DFT results

Crystal  Case  Theory  Remark  Vertical level above valence band of 4H-SiC (charge 0 to -1) [eV]  Relaxation energy after the vertical transition (charge 0 to -1) [eV]  Vertical level above valence band of 4H-SiC (charge -1 to 0) [eV]  Relaxation energy after the vertical transition (charge -1 to 0) [eV]  Mass-weighted displacement ΔQ between the charge states (0/-1) [amu^½ Å]
H interstitial near the nitrided SiO₂–4H-SiC(112̄0) interface  3.7 Å into 4H-SiC from interface 1, configuration with 1 C + 1 Si neighbours in the +1 state and 3 Si neighbours in the -1 state  hybrid DFT (HSE06)  one site in one model; a metastable level; this method missed its lab check; includes rebonding  3.33  2.08  0.59  0.67  4.6